Simulation summary

Calculations on Ta on Hf's site in monoclinic HfO2 (space group P21/c) (charge +1, no free-carrier scattering, 1e20 defects/cm³, averaged over directions) with HSE06 (partly with r2SCAN force constants) + T-matrix and Boltzmann transport (remark: the same calculation in r2SCAN missed its lab check on dopants that give free carriers; the change in the bonds probably reaches beyond the atoms calculated; the host's anharmonic force constants fit less well than usual) yield a κ_L (300 K, defect mass perturbation only) of 13.1 W/m-K.

Calculations on an O atom (bonded to 1 In and 3 Zn; 3.57 Å from the defect) at an O vacancy holding one H (charge +1; as H on metal; the missing O was bonded to 1 In and 2 Zn; nearest metals In at 1.8 Å, Zn at 2.1 Å, Zn at 2.7 Å, In at 3.6 Å and In at 3.6 Å) in amorphous In-Zn mixed oxide with a molar In-to-Zn ratio of 5:1 with r2SCAN (remark: such values missed their lab check; a learned potential made the glass) yield a C_Q(¹⁷O) of -2.87 MHz and an electric-field-gradient (EFG) asymmetry η of 0.37.